Computed values

We ran a photovoltaic cell's simulation (drift-diffusion, with HSE06's gap and AMSET on r²SCAN's bands) on 2H-WTe2 (P63/mmc) and found that its PCE under a 520 nm laser is 20.2 %, its J–V curve fill factor at a laser wavelength of 520 nm is 77 %, its short-circuit responsivity under a 520 nm laser is 419 mA/W and its open-circuit voltage under 520 nm laser illumination is 0.63 V. We ran a photovoltaic cell's simulation (drift-diffusion, with HSE06's gap and AMSET on r²SCAN's bands) on Bi2Mg10Te7 (C2) (light: 520, lifetime: 1, gap: HSE06, bands: semilocal) and found that its PCE under a 520 nm laser is 44.6 %, its open-circuit voltage under 520 nm laser illumination is 1.46 V, its short-circuit responsivity under a 520 nm laser is 384 mA/W and its J–V curve fill factor at a laser wavelength of 520 nm is 79 %. We ran a photovoltaic cell's simulation (drift-diffusion, with HSE06's gap and AMSET on r²SCAN's bands) on CuZnAlSe3 (C2221) (light: 520, lifetime: 1, gap: HSE06, bands: semilocal) and found that its PCE under a 520 nm laser is 56.2 %, its open-circuit voltage under 520 nm laser illumination is 1.72 V, its short-circuit responsivity under a 520 nm laser is 393 mA/W and its J–V curve fill factor at a laser wavelength of 520 nm is 83 %. We ran a photovoltaic cell's simulation (drift-diffusion, with HSE06's gap and AMSET on r²SCAN's bands) on Bi2Mg9Te6 (I2_13) (light: 520, lifetime: 1, gap: HSE06, bands: semilocal) and found that its PCE under a 520 nm laser is 47.6 %, its open-circuit voltage under 520 nm laser illumination is 1.34 V, its short-circuit responsivity under a 520 nm laser is 416 mA/W and its J–V curve fill factor at a laser wavelength of 520 nm is 85 %. When MgIn2Se4 (I-4) (light: 520, lifetime: 1, gap: HSE06, bands: semilocal) is calculated with a photovoltaic cell's simulation (drift-diffusion, with HSE06's gap and AMSET on r²SCAN's bands), the PCE under a 520 nm laser is 58.8 %, the open-circuit voltage under 520 nm laser illumination is 1.76 V, the short-circuit responsivity under a 520 nm laser is 388 mA/W and the J–V curve fill factor at a laser wavelength of 520 nm is 86 %. We ran a photovoltaic cell's simulation (drift-diffusion, with HSE06's gap and AMSET on r²SCAN's bands) on CsBiSe2 (C2/c) (light: 520, lifetime: 1, gap: HSE06, bands: semilocal) and found that its PCE under a 520 nm laser is 38.7 %, its open-circuit voltage under 520 nm laser illumination is 1.39 V, its short-circuit responsivity under a 520 nm laser is 368 mA/W and its J–V curve fill factor at a laser wavelength of 520 nm is 76 %. We ran a photovoltaic cell's simulation (drift-diffusion, with HSE06's gap and AMSET on r²SCAN's bands) on chalcopyrite MgGeP2 (light: 520, lifetime: 1, gap: HSE06, bands: semilocal) and found that its PCE under a 520 nm laser is 3.1 %, its open-circuit voltage under 520 nm laser illumination is 1.42 V, its short-circuit responsivity under a 520 nm laser is 30 mA/W and its J–V curve fill factor at a laser wavelength of 520 nm is 72 %. We ran a photovoltaic cell's simulation (drift-diffusion, with HSE06's gap and AMSET on r²SCAN's bands) on AgAl3As2Se2 (P-4m2) (light: 520, lifetime: 1, gap: HSE06, bands: semilocal) and found that its PCE under a 520 nm laser is 50.1 %, its open-circuit voltage under 520 nm laser illumination is 1.55 V, its short-circuit responsivity under a 520 nm laser is 395 mA/W and its J–V curve fill factor at a laser wavelength of 520 nm is 82 %. When Zn8Se7S (P-42m) is calculated with a photovoltaic cell's simulation (drift-diffusion, with HSE06's gap and AMSET on r²SCAN's bands), the PCE under a 520 nm laser is 61.6 %, the J–V curve fill factor at a laser wavelength of 520 nm is 84 %, the short-circuit responsivity under a 520 nm laser is 394 mA/W and the open-circuit voltage under 520 nm laser illumination is 1.86 V. We ran a photovoltaic cell's simulation (drift-diffusion, with G0W0's gap and AMSET on r²SCAN's bands) on LiGa2AsSe2 (I-4m2) (light: 520, lifetime: 1, gap: G0W0, bands: semilocal) and found that its PCE under a 520 nm laser is 54.9 %, its open-circuit voltage under 520 nm laser illumination is 1.62 V, its short-circuit responsivity under a 520 nm laser is 401 mA/W and its J–V curve fill factor at a laser wavelength of 520 nm is 84 %. We ran a photovoltaic cell's simulation (drift-diffusion, with HSE06's gap and AMSET on r²SCAN's bands) on LiCu5Al6Te12 (P2221) and found that its PCE under a 520 nm laser is 58.5 %, its J–V curve fill factor at a laser wavelength of 520 nm is 86 %, its short-circuit responsivity under a 520 nm laser is 396 mA/W and its open-circuit voltage under 520 nm laser illumination is 1.72 V. We ran a photovoltaic cell's simulation (drift-diffusion, with G0W0's gap and AMSET on r²SCAN's bands) on ordered Mg0.2Zn0.8Te (R3m) (light: 520, lifetime: 1, gap: G0W0, bands: semilocal) and found that its PCE under a 520 nm laser is 0.00 %.